Bi3ScSe4Te2 (space group Cm, no. 8) / PET-OMat-S+D3(BJ) (machine-learned potential) / atomic volume 29.0 Å3/atom